Q: What does DFT-r2SCAN give for CrIrRh (space group No. 107)?
A: The nearest neighbours (Cr–Ir) is 2.65 Å and the nearest neighbours (Cr–Rh) is 2.67 Å.

Q: What does r2SCAN+rVV10 give for Cs3LaSm2Te6 (space group No. 12)?
A: The nearest neighbours (Sm–Te) is 3.16 Å, the nearest neighbours (La–Te) is 3.23 Å and the nearest neighbours (Cs–Te) is 3.76 Å.